Simulation summary

Compound	Case	Functional	Remark	out-of-plane distance between metal-ion layers 7 and 8, numbered from the positively poled face [angstrom]
a free-standing (011) film of 8 cation layers cut from polar orthorhombic (Pca21) ZrO2	polar axis c, with 2 × (OH⁻ added on the positive face and H⁺ added on the negative face) per 38 Å² cell	r2SCAN+rVV10	not checked against measurements	1.755